First-principles data

crystal  space group  case  functional  remark  result
hexagonal Sr-Cu-Sn compound SrCu$_2$Sn  P6$_3$/mmc  -  PET-OMAD-S (machine-learned potential)  -  stiffness matrix element C44 15.84 GPa; Poisson's ratio from the Hill-averaged bulk and shear moduli 0.264; polycrystalline longitudinal sound velocity 3.729 km/s; shear sound speed (polycrystalline) 2.112 km/s; θ$_D$ from elastic constants 248.6 K
Sr2Ni4Mg3Zn3  Cmmm  -  HSE06  -  atomic volume 19 Å³ per atom
monoclinic AsGa$_2$P  P2$_1$/m  (010) surface, 17.6 Å slab  PBEsol  -  ionization energy 4.8 eV
URu2Si2  I4/mmm  -  r2SCAN  not the ground state  magnetic moment per atom 0.5 μ_B/atom
orthorhombic ruthenium nickel germanide RuNiGe$_4$  Fmmm  V$_{\mathrm{Ru}}^{×}$, 24-site supercell, all Δμ = 0 relative to the elemental phases  HSE06  doubtful: it includes the strain energy of another functional's geometry  defect formation enthalpy ΔH$_f$ 1.9 eV
monoclinic vanadium nickel germanide VNiGe  P2$_1$/m  (010) surface, 10.1 Å slab  PBEsol  -  electronic density of states near the Fermi level (within about 0.2 eV) 0.776 states/eV per atom
Rb2NaRhCl6  P-3m1  (11-20) surface, 10.4 Å film  LDA  -  electron affinity 4.5 eV
orthorhombic hafnium zinc phosphide Hf$_3$ZnP  Cmcm  -  GAM  doubtful: it relaxed to a cell whose proportions differ from the given one's by over 8%  E$_{form}$ -0.3 eV per atom
Au3Cu2In  Cmmm  (010) surface, 19.4 Å film  MACE-MPA-0 (machine-learned potential)  -  surface energy γ 0.7 J m-2
triclinic GeP$_2$Se$_3$Y$_6$  P-1  V$_{\mathrm{Se}}^{×}$ (site 1 of 2), 36-site supercell, all Δμ = 0 relative to the elemental phases  r²SCAN+rVV10  -  defect formation enthalpy ΔH$_f$ 4.8 eV
tetragonal MnSe$_4$SiTl$_2$  I-42m  (100) surface, 7.9 Å slab  HSE06  not the ground state  electron affinity 4.8 eV
Y9In3N2  P-3m1  P substituting for N, 1 in 4  r2SCAN  -  energy of substitution 1.5 eV